Compound & Symmetry & Functional & Result \\
\hline
ScCoC2 & Cc & r²SCAN & atomic volume 11 Å³/atom \\
CaEuSi2P4 & I-4 & r2SCAN+rVV10 & magnetization M 0.9 Bohr magnetons per atom \\